Task: estimate the r²SCAN result for LaMnC2 (Cc).
Answer: mean atoms-in-molecules (AIM) basin volume for La 20.1 Å^3, mean atoms-in-molecules (AIM) basin volume for Mn 13.5 Å^3 and mean atoms-in-molecules (AIM) basin volume for C 12.2 Å^3